DFT results

Fe7CoB4 (Amm2) (under 2.5 GPa pressure) was studied in GGA-PBE, where its average volume per atom equals 9 Å³/atom.